First-principles data

At the MS-B86bl level, Ni at the Pd position (Ni_Pd) (14-fold site) in MgYPd5P2 in P4/mmm, tetragonal (1 in every 20 substituted) (remark: doubtful: it includes the strain energy of another functional's geometry) shows an energy of substitution of 0.98 eV.
According to r²SCAN-L, Pt at the Au position (Pt_Au) (next to 4 In and 4 Sb) in Au3In3BiSb2 in P3m1, trigonal (1 in every 12 substituted) (remark: doubtful) has a DOS near EF (about ±0.4 eV) of 0.425 states/eV per atom.
At the r²SCAN level, a Mo4Cr(110) slab in I4/m, tetragonal (film thickness 9.7 Å) shows a workfunction of 3.99 eV.
According to optPBE-vdW, In at the Pb position (In_Pb) in FrPbF3 in R3c, rhombohedral (1 in every 6 substituted) (remark: doubtful) has an energy of substitution of 0.99 eV.
At the r²SCAN+rVV10 level, Cl substituting for O (3-fold site) in Na2CoSnO4 in P2/m (1 in 16) shows a total spin magnetic moment of the cell of 11.06 μB and a largest local spin magnetic moment μ_spin of 2.573 μB.
At the PET-MAD-S 1.6 (machine-learned potential) level, a WIr8(001) slab in I4/mmm, tetragonal (film thickness 7.7 Å) shows a surface energy of 3.16 J/m².
According to r²SCAN, In at the Pd position (In_Pd) in Ag2PdSn in P-6m2, hexagonal (1 in every 9 substituted) (remark: doubtful) has an energy of substitution of -1.12 eV.
At the HSE06 level, MgPb2S3 in Immm, orthorhombic shows a theoretical widest band gap in the vicinity of the Fermi level of 1.164 eV and a theoretical energy gap between occupied and unoccupied states of 1.164 eV.
According to HSE06, a neutral Zr antisite on the Y site (Zr_Y) (site 2 of 3) in Y5ZrSb6 in C2/m, monoclinic (supercell size: 36 atoms, reference: pure elements) (remark: doubtful: it includes the strain energy of another functional's geometry) has an E_form of 1.71 eV.
According to GGA-PBEsol, O substituting for F in SrMoF6 in Fm-3m (1 in 24) has a unit-cell parameter a of 8.686 Å, an average distance from the impurity site to its closest neighbour of 1.699 Å and a ΔV/V (per-atom volumes) of -0.314 %.
According to HSE06, the (100) surface of Ag2CdSiTe4 in I-42m (9.4 Å film) has a theoretical bandgap of 1.08 eV.
At the HSE06 level, S at the As position (S_As) (site 6 of 6) in GaAlBAs3 in Pm, monoclinic (1 in every 24 substituted) shows a theoretical widest band gap in the vicinity of the Fermi level of 1.143 eV and a theoretical energy gap between occupied and unoccupied states of 0.000 eV.
According to r²SCAN, an IrRhPd(10-10) slab in P-3m1, trigonal (film thickness 4.7 Å) has an average nearest-neighbor distance of 2.557 Å, a film thickness t from the outermost nuclear positions of 3.996 Å and a shortest interatomic distance d_min of 2.452 Å.
At the revTPSS level, a neutral Pt interstitial (Pt_i) in PtSe in P42/m, tetragonal (supercell of 32 atoms, under platinum-rich conditions) (remark: doubtful: it includes the strain energy of another functional's geometry) shows an E_form of 2.66 eV.
At the revM06 level, Zn at the Cu position (Zn_Cu) in NaCuMnSe2 in Cm, monoclinic (1 in every 6 substituted) shows a theoretical energy gap between occupied and unoccupied states of 0.000 eV.
At the HISS+SOC level, a stannite Ag2CdGeSe4(100) slab (film thickness 5.9 Å) shows an electron affinity of 4.22 eV.
At the r²SCAN level, neutral H in an interstitial position (H_i) in Y3InO in P63/mmc, hexagonal (30 atoms per supercell) shows a DOS near EF (about ±0.4 eV) of 0.721 states/eV per atom.
At the GGA-PBEsol level, a NbRu5Si4(101) slab in P4/mmm, tetragonal (film thickness 8.6 Å) shows a theoretical bandgap of 0.00 eV.
At the optB86b-vdW level, a Sc6GeS5(010) slab in C2/m, monoclinic (film thickness 16.5 Å) shows a theoretical bandgap of 0.00 eV.
At the HSE06 level, a LaAg3In2(10-10) slab in P63/mmc, hexagonal (film thickness 4.1 Å) shows a DOS near EF (about ±0.2 eV) of 0.589 states/eV per atom.
According to HSE06, a neutral Ge antisite on the Ga site (Ge_Ga) in Ca3Pd2Ga3Ge in P31m, trigonal (supercell size: 27 atoms, reference: pure elements) (remark: doubtful: it includes the strain energy of another functional's geometry) has an E_form of 0.22 eV.
At the HISS level, Mo12PtGe3 in Pmmm shows a DOS near EF (about ±0.4 eV) of 0.391 states/eV per atom.
According to GGA-PBEsol, a film, in (10-10) orientation, of MgRh2 (thickness t ≈ 13 Å) has a workfunction of 4.14 eV.
At the GGA-PBEsol level, TiNb2As in I-4, tetragonal shows a bulk elastic modulus of 180 GPa.
At the PET-MAD-S 1.6 (machine-learned potential) level, a neutral Hf vacancy (next to 3 Se and 3 Te) in a sheet of Hf2PtSe3Te3 (27-atom cell, from the pure elements) shows an E_form of 5.70 eV.
At the r²SCAN level, YAg2Al2 in Fmmm, orthorhombic shows a unit-cell parameter a of 5.910 Å, a b-axis length of 5.949 Å, a c-axis lattice parameter of 11.37 Å, a density of 5.957 g/cm^3, an average nearest-neighbor distance of 2.718 Å and an avg. distance from Y to its 16 NNs of 3.390 Å.
According to vdW-DF-cx, CaIrNi in C2/m, monoclinic has a DOS near EF (about ±0.4 eV) of 0.764 states/eV per atom.
At the PET-OMat-S (machine-learned potential) level, the (110) surface of NiBiO4 in I41md (9.5 Å film) shows a surface energy of 0.73 J/m².
According to LDA, the (11-20) surface of InAl3Sb4 in R3m (6.6 Å film) has an ionization energy of 4.95 eV.
According to BEEF-vdW, VFe2Pd2Pt4 in Cm, monoclinic (remark: doubtful: it includes the strain energy of another functional's geometry) has an E_form of -0.28 eV per atom.
According to GGA-PBEsol, the (100) surface of Zr6PdIn in I4/mmm (8.8 Å film) has a surface energy of 1.66 J/m².
According to optPBE-vdW, In at the Mn position (In_Mn) (12-fold site) in antiperovskite Mn4N (1 in every 32 substituted) (remark: doubtful: it includes the strain energy of another functional's geometry) has an energy of substitution of -1.08 eV.